Calculated properties

Crystal & System & Theory & Remark & Result \\
\hline
amorphous 3:1:1 indium-gallium-zinc oxide & H atom (neighbours In at 1.72 Å (which has 4 O), In at 2.18 Å (4 O); nearest O at 2.11 and 2.61 Å) at an O vacancy with one H 2.4 Å away (charge 0; as H on metal; the missing O was bonded to 3 In and 1 Ga; the metals nearest to the vacant site are Ga at 1.6 Å, In at 2.3 Å, In at 2.5 Å, In at 3.6 Å and Ga at 3.8 Å) & r2SCAN meta-GGA & a learned potential made the glass; it may ionize in a larger cell; this form is never the stable one in HSE06 & net s spin on the atom (in its PAW sphere) 0.023 electrons \\
amorphous In-Ga-Zn oxide (In:Ga:Zn = 1:3:6) & Ga atom (neighbours O at 1.85, 1.85 and 1.88 Å; nearest metal Zn at 2.69 Å; 1.83 Å from the defect) with the most spin in its sphere at an O vacancy holding one H (charge 0; as H on metal; the missing O was bonded to 1 Ga and 3 Zn; nearest metals Zn at 1.6 Å, Ga at 1.8 Å, Zn at 2.2 Å, Zn at 2.7 Å and Zn at 3.5 Å) & r2SCAN meta-GGA & a learned potential made the glass; this form is never the stable one in HSE06 & net s spin on the atom (in its PAW sphere) 0.076 electrons; net p spin on the atom (in its PAW sphere) 0.094 electrons; net d spin on the atom (in its PAW sphere) 0.013 electrons \\
amorphous 1:2:1 indium-gallium-zinc oxide & In atom (neighbours O at 2.12, 2.12, 2.15 and 2.23 Å; H at 2.29 Å; nearest metal Ga at 3.10 Å; 2.07 Å from the defect) with the most spin in its sphere at an O vacancy holding one H (charge 0; as H on metal; the missing O was bonded to 2 In and 1 Ga; nearest metals Ga at 2.0 Å, In at 2.1 Å, In at 2.2 Å, In at 3.2 Å and Zn at 3.3 Å) & LAK on r2SCAN geometries & a learned potential made the glass; it may ionize in a larger cell; this form is never the stable one in HSE06 & net s spin on the atom (in its PAW sphere) 0.125 electrons; net p spin on the atom (in its PAW sphere) 0.060 electrons; net d spin on the atom (in its PAW sphere) -0.001 electrons \\
amorphous InGaZnO4 of low density (5.24 g/cm³) & In atom (neighbours O at 2.06, 2.15 and 2.21 Å; nearest metal In at 3.29 Å; 2.86 Å from the defect) with the most spin in its sphere at an O vacancy holding one H (charge 0; as H on metal; the missing O was bonded to 2 In and 1 Ga; nearest metals Ga at 1.9 Å, In at 2.3 Å, In at 2.4 Å, In at 2.9 Å and Ga at 3.2 Å) & r2SCAN meta-GGA & a learned potential made the glass; this form is never the stable one in HSE06 & net s spin on the atom (in its PAW sphere) 0.201 electrons; net p spin on the atom (in its PAW sphere) 0.049 electrons; net d spin on the atom (in its PAW sphere) 0.005 electrons \\
amorphous In-Ga-Zn oxide (In:Ga:Zn = 1:3:2) & H atom (neighbours Ga at 1.58 Å (which has 4 O), Zn at 2.09 Å (4 O); nearest O at 2.66 and 2.70 Å) at an O vacancy with one H 3.6 Å away (charge 0; as H on metal; the missing O was bonded to 1 Ga and 3 Zn; the metals nearest to the vacant site are Zn at 1.4 Å, Ga at 1.8 Å, Ga at 3.2 Å, Zn at 3.4 Å and Ga at 3.6 Å) & LAK on r2SCAN geometries & a learned potential made the glass; this form is never the stable one in HSE06 & net s spin on the atom (in its PAW sphere) 0.000 electrons \\
amorphous Ga-Zn oxide (Ga:Zn = 1:1) & Ga atom (neighbours O at 1.78, 1.84 and 1.90 Å; nearest metal Zn at 2.68 Å; 1.56 Å from the defect) with the most spin in its sphere at an O vacancy (charge +1; the missing O was bonded to 2 Ga and 1 Zn; nearest metals Ga at 1.6 Å, Ga at 2.0 Å, Zn at 2.4 Å, Zn at 3.1 Å and Zn at 3.2 Å) & HSE06 on r2SCAN geometries & a learned potential made the glass; this form is never the stable one in HSE06 & net s spin on the atom (in its PAW sphere) 0.095 electrons; net p spin on the atom (in its PAW sphere) 0.122 electrons; net d spin on the atom (in its PAW sphere) 0.012 electrons \\
amorphous In-Ga-O with In:Ga = 1:2 & In atom (neighbours O at 2.04, 2.05, 2.08 and 2.13 Å; nearest metal Ga at 3.12 Å; 5.6 Å from the defect) at an O vacancy (charge +1; the missing O was bonded to 1 In and 2 Ga; nearest metals Ga at 2.0 Å, In at 2.0 Å, Ga at 2.5 Å, Ga at 3.0 Å and Ga at 3.4 Å) & r2SCAN meta-GGA & a learned potential made the glass; this form is never the stable one in HSE06 & net s spin on the atom (in its PAW sphere) 0.003 electrons; net p spin on the atom (in its PAW sphere) 0.001 electrons; net d spin on the atom (in its PAW sphere) 0.001 electrons \\
amorphous 2:3:1 indium-gallium-zinc oxide & O atom (neighbours Zn at 2.01 Å (which has 5 O), In at 2.15 Å (6 O), In at 2.22 Å (4 O), In at 2.28 Å (6 O); 3.53 Å from the defect) at an O vacancy holding one H (charge 0; as H on metal; the missing O was bonded to 1 In, 1 Ga and 1 Zn; nearest metals Ga at 1.9 Å, Zn at 2.0 Å, In at 2.1 Å, In at 3.2 Å and In at 3.2 Å) & r2SCAN meta-GGA & a learned potential made the glass; it may ionize in a larger cell; this form is never the stable one in HSE06 & net s spin on the atom (in its PAW sphere) 0.012 electrons; net p spin on the atom (in its PAW sphere) 0.053 electrons \\